First-principles data

third intermediate in the aqueous cleavage of the Si-Si bond of SiH2-Si on an edge of a ten-atom cage cut from silicon and capped with H, as on a (100) face (a cluster model of silicon) by NH2O⁻, 3 further explicit waters, etchant at 1 mol/L, associative path; at this point: with the bond broken and a new group on the center by ωB97M-V/SMD//B3LYP-D4 => intrinsic atomic orbital charge on the central Si 0.84 e, intrinsic atomic orbital charge on the leaving Si -0.41 e